Calculated properties

AB-type thermal ALD of HfSi (A = HfBr4, B = SiH2Cl2) on Si-terminated HfSi(210) (lattice constants b < c < a) (doses: 10 Pa for 2 s then 100 Pa for 10 s, with 5 s purges) was studied in a mean-field microkinetic model on RPBE//rev-vdW-DF2 (worse than guessing on published processes) (remark: this model missed its lab check; some by-products' volatility is assumed; no growth of HfSi; that may be false, as this functional puts deposition too far uphill), where its net growth per cycle (GPC) of Hf at 100 °C equals 0.00 atoms/nm², its net growth per cycle (GPC) of Si at 100 °C equals 0.00 atoms/nm², its net growth per cycle (GPC) of Hf at 200 °C equals 0.00 atoms/nm², its net growth per cycle (GPC) of Si at 200 °C equals 0.00 atoms/nm², its net growth per cycle (GPC) of Hf at 300 °C equals 0.00 atoms/nm² and its net growth per cycle (GPC) of Si at 300 °C equals 0.00 atoms/nm².